DFT results

rev-vdW-DF2 run on CuPt3AlSn3Te4 (space group P1, #1) finished: ρ_calc = 9.29 g/cm^3, energy above the convex hull of competing phases = 91 meV per atom, N(EF) = 0.09 per eV per atom
PBEsol run on Ti35N36 (space group P3m1, #156) finished: ΔHf = -1.87 eV/atom
HSE06 run on SrBeS2 (space group I-42d, #122) finished: calculated bandgap = 3.60 eV
r²SCAN+rVV10 run on PaOI3 (space group Cmcm, #63) finished: ρ_calc = 5.96 g/cm^3, energy above the convex hull of competing phases = 49 meV per atom, cohesive energy = 4.66 eV/atom